First-principles data

BeSe (space group P-3m1), on the lattice of BeS by LMBJ -> hole effective mass (harmonic mean over directions) 0.458 m_e